Simulation summary

We ran r2SCAN-D4//ωB97X-D3(BJ) on the gas-phase proton-transfer reaction NbF2I3 + HI → NbFI4 + HF (remark: the same calculation in ωB97M-V missed its lab check on transition metals' reaction enthalpies) and found that its enthalpy of reaction at 298 K is 53.2 kJ/mol.